Simulation summary

Within hybrid DFT (HSE06), the (110) surface of Ba2MgSeO6 in Fm-3m (8.4 Å film) is found to have an electron affinity of 3.66 eV.
Within LAK, orthorhombic Hf4Zr2GaBi2 in #38 (remark: doubtful: it includes the strain energy of another functional's geometry) is found to have a formation energy of -0.30 eV/atom.